First-principles data

formula  space group  case  functional  remark  result
tin selenide Sn₂Se₃  P3̄m1  -  the Boltzmann equation for a metal (on r2SCAN's electron-phonon coupling, with PBEsol's spin-orbit correction)  -  r2SCAN electron mean free path at room temperature, including any spin-orbit correction 3.9 nm; resistivity due to phonon scattering at room temperature, calculated with the r2SCAN functional and any correction for spin-orbit interaction 127.51 μΩ cm; line resistivity at 8 nm linewidth and 300 K (square cross-section, r2SCAN with any spin-orbit coupling correction) 143.6 μΩ cm; r2SCAN Drude scattering time τ of electrons at room temperature, including any SOC correction 5.9 fs; ratio of the largest to the smallest principal resistivity 1.79; phonon-limited resistivity along the most conductive direction at room temperature 108.77 μΩ cm
Ca2AuTaO6  P21/m  -  HSE06 with spin-orbit coupling where it matters, averaged at 300 K, over all directions  -  HSE06 mean hole effective mass m_h* 2.96 m_e
manganese iridium chloride MnIrCl₆  Fm3̄m  -  time-dependent r2SCAN  -  main EELS peak energy (TDDFT) 21.9 eV
beta-PrZnPO  R-3m  (0001) surface  r2SCAN meta-GGA  -  surface energy 0.5 J/m2
lanthanum yttrium scandium oxide LaY₃Sc₄O₁₂  Pm  -  HSE06 hybrid DFT  -  computed band gap 6.1 eV
otavite (CdCO3)  R-3c  -  r2SCAN meta-GGA  -  lattice thermal conductivity along the a axis at room temperature from the Boltzmann transport equation with r2SCAN 4.48 W/(m K); κ_lat,b (300 K, BTE, r2SCAN) 4.48 W/(m K); κ_ph ∥ c (300 K, BTE, r2SCAN) 4.10 W/(m K); phonon MFP at 50% of cumulative κ_L at room temperature from the Boltzmann transport equation with r2SCAN 16.1 nm; isotope-pure κ_ph at room temperature, averaged over directions (BTE, r2SCAN) 4.40 W/(m K); relative weight of four-phonon processes in the scattering of heat-conducting phonons at room temperature (r2SCAN Boltzmann transport) 16.2 %
thorium gold silicide ThAuSi  P6̄m2  -  r2SCAN, from the optical spectrum  -  free-carrier plasma energy 3.47 eV
Ta4GaSi  P4/mcc  (332) surface  r2SCAN meta-GGA  -  vacuum work function 4.3 eV
Y5Al2O2  Imma  -  DFT (PBEsol)  -  density 4.42 g/cc; formation energy with respect to competing phases 122 meV/atom; density of states at the Fermi level 0.50 per eV per atom
silver magnesium gallium selenide AgMgGaSe₃  Cm  -  an optimally tuned hybrid (PBE-based)  -  tuned short-range Fock exchange fraction α 33.7 %; Wannier function spread (tuning orbital) 2.44 Å²
RbBe₂BO₃F₂  R32  -  r2SCAN+rVV10  -  bulk modulus B_0 58 GPa
lutetium vanadium oxide Lu₂V₂O₇  P1̄  temperature: 300, mass of: Lu, mass: 114.8  Boltzmann equation in r2SCAN+U, with Lu's mass set to 114.8  without scattering by spins  κ_l,avg (300 K, BTE, r2SCAN+U, mass of one element modified) 6.72 W/(m K); lattice thermal conductivity along the most conductive direction at room temperature from the Boltzmann transport equation (r2SCAN+U, atomic mass of one element changed) 7.52 W/(m K); minimum over directions of the lattice thermal conductivity κ_l at room temperature from r2SCAN+U Boltzmann transport with mass substitution on one element 6.00 W/(m K); κ_L,max/κ_L,min at room temperature with the mass of one element modified (r²SCAN+U, BTE) 1.25; r2SCAN+U BTE mean phonon thermal conductivity κ_ph at room temperature with no isotope disorder and the mass of one element substituted 6.73 W/(m K); a-axis phonon thermal conductivity κ_ph at room temperature (Boltzmann transport, r2SCAN with Hubbard U, one element's mass artificially changed) 6.71 W/(m K)
Ag₂GeTeS₂ (010) surface  Cc  -  r2SCAN meta-GGA  perhaps lowered by a distortion  surface energy 0.2 J/m2
yttrium copper antimonide YCuSb₂  P4/nmm  (001) slab  DFT (PBEsol)  -  surface energy 0.9 J/m2
praseodymium phosphide PrP₂  P2₁/c  -  r2SCAN+rVV10  -  mean atomic volume 22 Å3/atom
CaTiO3  R-3c  (10-14) surface  r2SCAN meta-GGA  -  surface energy 1.2 J/m2
sodium magnesium antimonide NaMgSb  P4/nmm  -  r2SCAN meta-GGA  -  magnetic moment 0.0 μB/atom
Ba-Ag-Ga compound BaAgGa₆  P4/mmm  (112) slab  r2SCAN meta-GGA  -  surface energy 0.9 J/m2
ThSiO4  I41/amd  -  BSE on r2SCAN  -  O K-edge XLD 0.86 Mb; BSE core-exciton binding energy of the first O K-edge peak 1.4 eV
GaZnPS  R3m  -  HSEsol  without LO-TO splitting  highest Γ-point phonon frequency 386 1/cm
CsMg4P3  P4/mmm  -  HSEsol, of the electrons alone, at long wavelengths  -  double refraction 0.208; real part of the refractive index 2.441
wurtzite CdSe  -  -  r2SCAN+rVV10  -  largest principal value of the r2SCAN BTE lattice thermal conductivity tensor at room temperature 5.73 W/(m K)
BiOF  Pbcm  -  r2SCAN meta-GGA  -  bulk modulus B_0 61 GPa
BeP₂N₄  R3̄  -  r2SCAN meta-GGA  -  electron band mass 0.96 m_e